DFT results

Y6P5Se (C2/m) / r2SCAN meta-GGA / 46 component of the elastic stiffness tensor in Voigt notation: 18.9 GPa
AlCuBi$_2$S$_5$ (Cmc2$_1$, orthorhombic) / r2SCAN shifted to the HSE06 gap with spin–orbit coupling / calculated absorption onset energy minus bandgap: 0.18 eV / photon energy hν at the 10 per micron onset of direct absorption: 2.19 eV / 589 nm absorption coefficient due to k-conserving transitions: 6.9 per μm / ideal PCE at 0.5 μm absorber thickness (direct transitions only): 26.7 %